First-principles data

crystal & system & theory & remark & result \\
\hline
bare TiN(100) & reaction Ru(chd)(CO)3 → C9H7O3Ru* + H* (by C-H scission, on the surface's metal atoms; Ru(chd)(CO)3 = tricarbonyl(1,3-cyclohexadiene)ruthenium) at a full inhibitor layer of aniline (bound by aniline → C6H6N* + ½ H2; 4.5 per nm²), 1.78 nm² cell, gas at 10 Pa & transition-state theory on rev-vdW-DF2//r²SCAN+rVV10 & not checked against measurements; from a constrained structure, not a true saddle; the final products' energy is unknown; with estimated vibrations & log10 of the net rate per site in s⁻¹, ignoring competing reactions (150 °C) -55.9; log10 of the net rate per site in s⁻¹, ignoring competing reactions (250 °C) -45.6; log10 of the net rate per site in s⁻¹, ignoring competing reactions (350 °C) -38.5 \\
clean tungsten (110) surface & reaction Hf(NMe2)4 → Hf(NMe2)3* + NMe2* (Hf(NMe2)4 = tetrakis(dimethylamido)hafnium) at a full inhibitor layer of (tert-butyl)(dimethylamino)dimethylsilane (bound by SiMe2(tBu)(NMe2) → SiC8H20N* + ½ H2; 2.0 per nm²), in-plane cell area 1.48 nm², pressure of the gas 10 Pa & transition-state theory on optB88-vdW//r²SCAN+rVV10 & not checked against measurements; a higher saddle may lie on the way; the inhibitors move aside, over an unknown barrier; the product can fall back, so it assumes a further step that takes 1 s; with estimated vibrations & log10 of the net rate per site in s⁻¹, ignoring competing reactions (150 °C) -37.2; log10 of the net rate per site in s⁻¹, ignoring competing reactions (250 °C) -33.7; log10 of the net rate per site in s⁻¹, ignoring competing reactions (350 °C) -31.4 \\
a-WO$_3$ with 4.1 OH/nm² (W native oxide model) & reaction C4H10O3P* + H* → BuPO3H2 at a full inhibitor layer of butylphosphonic acid (bound by BuPO3H2 + OH* → PC4H10O3* + H2O; 1.4 per nm²), in-plane cell area 1.46 nm² & transition-state theory on HSE06-D3(BJ)//r²SCAN+rVV10 & r2SCAN+rVV10 missed its lab check on layers' densities and losses; one patch of a glass that a learned potential made; the reference surface relaxed to a lower form & log10 of the net rate per site in s⁻¹, ignoring competing reactions (150 °C) -9.3; log10 of the net rate per site in s⁻¹, ignoring competing reactions (250 °C) -3.5; log10 of the net rate per site in s⁻¹, ignoring competing reactions (350 °C) 0.4; log10 of the net rate per site in s⁻¹, ignoring competing reactions (450 °C) 3.2 \\
bare Cu(111) & reaction Ru(EtCp)(dmpd) → C14H19Ru* + H* (by C-H scission; Ru(EtCp)(dmpd) = (2,4-dimethylpentadienyl)(ethylcyclopentadienyl)ruthenium) at a full inhibitor layer of butanethiol (bound by BuSH → C4H9S* + ½ H2; 6.1 per nm²), less one molecule per cell,, 1.48 nm² cell, gas at 10 Pa & transition-state theory on optB88-vdW//r²SCAN+rVV10 & not checked against measurements; a product has no bond to the surface, and might desorb; an unconfirmed saddle; with estimated vibrations & log10 of the net rate per site in s⁻¹, ignoring competing reactions (150 °C) -28.1; log10 of the net rate per site in s⁻¹, ignoring competing reactions (250 °C) -22.9; log10 of the net rate per site in s⁻¹, ignoring competing reactions (350 °C) -19.4 \\
a-HfO$_2$ with an OH site density of 6.7 sites/nm² & reaction O-H* + HfCl4 → O-HfCl3* + HCl at a full inhibitor layer of pinacolborane (bound by HBpin + H* → BC6H12O2* + H2; 3.3 per nm²), less one molecule per cell,, in-plane cell area 1.19 nm², pressure of the gas 10 Pa & transition-state theory on r²SCAN+rVV10 & not checked against measurements; from a constrained structure, not a true saddle; one patch of a glass that a learned potential made; the rate leaves out the wait in a deeper state, so may be far too fast; the top may be a constrained point on the way into the layer; with estimated vibrations & log10 of the net rate per site in s⁻¹, ignoring competing reactions (150 °C) 4.2; log10 of the net rate per site in s⁻¹, ignoring competing reactions (250 °C) 4.0; log10 of the net rate per site in s⁻¹, ignoring competing reactions (350 °C) 3.8 \\
a-SiO$_2$ with an OH site density of 4.1 sites/nm² & reaction O-H* + SiH2I2 → O-SiHI2* + H2 at a full inhibitor layer of (dimethylamino)trimethylsilane (bound by SiMe3(NMe2) + H* → SiC3H9* + C2H7N; 2.8 per nm²), in-plane cell area 1.45 nm², pressure of the gas 10 Pa & transition-state theory on HSE06-D3(BJ)//r²SCAN+rVV10 & not checked against measurements; one patch of a glass that a learned potential made; the slab has a lower form; with estimated vibrations & log10 of the net rate per site in s⁻¹, ignoring competing reactions (250 °C) -17.6; log10 of the net rate per site in s⁻¹, ignoring competing reactions (400 °C) -13.9; log10 of the net rate per site in s⁻¹, ignoring competing reactions (550 °C) -11.5 \\
clean ruthenium (0001) surface & reaction [C7H18NSi]* + Ru(EtCp)2 → EtCp* + [C7H18NSi]Ru(EtCp)* (Ru(EtCp)2 = bis(ethylcyclopentadienyl)ruthenium) at a full inhibitor layer of (diethylamino)trimethylsilane (bound by SiMe3(NEt2) → SiC7H18N* + ½ H2; 1.9 per nm²), in-plane cell area 1.57 nm², pressure of the gas 10 Pa & transition-state theory on rev-vdW-DF2//r²SCAN+rVV10 & not checked against measurements; from a constrained structure, not a true saddle; the final products' energy is unknown; with estimated vibrations & log10 of the net rate per site in s⁻¹, ignoring competing reactions (150 °C) -54.8; log10 of the net rate per site in s⁻¹, ignoring competing reactions (250 °C) -44.6; log10 of the net rate per site in s⁻¹, ignoring competing reactions (350 °C) -37.7 \\